Computed values

r2SCAN run on aluminum tin oxide Al₂SnO₄ (space group Ama2, no. 40) (remark: without LO-TO splitting) finished: top zone-centre optical mode = 934 cm⁻¹
r2SCAN+rVV10 run on P2S7 (space group P21/c) (remark: without LO-TO splitting) finished: top zone-centre optical mode = 706 cm⁻¹
r2SCAN run on iron cobalt boride FeCo₂B (space group Pnma, no. 62) (remark: without LO-TO splitting) finished: top zone-centre optical mode = 630 cm⁻¹
r2SCAN+rVV10 run on AcSI (space group R3̄m, no. 166) (remark: without LO-TO splitting) finished: top zone-centre optical mode = 247 cm⁻¹
r2SCAN+U run on chromium vanadium oxide CrVO₃ (space group R3̄, no. 148) (remark: without LO-TO splitting) finished: top zone-centre optical mode = 668 cm⁻¹
r2SCAN+rVV10 run on K₂TeBr₆ (potassium hexabromotellurate(IV)) (space group P4/mnc, no. 128) (remark: has imaginary modes; without LO-TO splitting) finished: top zone-centre optical mode = 194 cm⁻¹
r2SCAN run on strontium rhodium fluoride SrRhF₆ (space group R3̄, no. 148) (remark: has imaginary modes; without LO-TO splitting) finished: top zone-centre optical mode = 600 cm⁻¹
r2SCAN run on iron hafnium germanide Fe₂HfGe (space group Fm3̄m, no. 225) (remark: without LO-TO splitting) finished: top zone-centre optical mode = 280 cm⁻¹
r2SCAN+U run on Fe₂OF₃ (space group Amm2, no. 38) (remark: without LO-TO splitting) finished: top zone-centre optical mode = 661 cm⁻¹
r2SCAN run on scandium zinc phosphide ScZn₃P₃ (space group P6₃/mmc, no. 194) (remark: has imaginary modes; without LO-TO splitting) finished: top zone-centre optical mode = 389 cm⁻¹
r2SCAN+rVV10 run on C₈H₁₆CuN₂O₅ (space group Pmmn, no. 59) (remark: has imaginary modes; without LO-TO splitting) finished: top zone-centre optical mode = 3404 cm⁻¹
r2SCAN run on Li₄Ca₃Si₂N₆ (space group C2/m, no. 12) (remark: without LO-TO splitting) finished: top zone-centre optical mode = 894 cm⁻¹
r2SCAN+rVV10 run on Sn₆Se₅S (space group C2/m, no. 12) (remark: has imaginary modes; without LO-TO splitting) finished: top zone-centre optical mode = 160 cm⁻¹
r2SCAN+U run on MgMn₅O₇F (space group R3m, no. 160) (remark: without LO-TO splitting) finished: top zone-centre optical mode = 604 cm⁻¹
r2SCAN+rVV10 run on zirconium tin fluoride ZrSnF₆ (space group P2/c, no. 13) (remark: without LO-TO splitting) finished: top zone-centre optical mode = 556 cm⁻¹
r2SCAN+rVV10 run on C₆H₄MoN₆O₈Zn₂ (space group I4̄2m, no. 121) (remark: without LO-TO splitting) finished: top zone-centre optical mode = 3245 cm⁻¹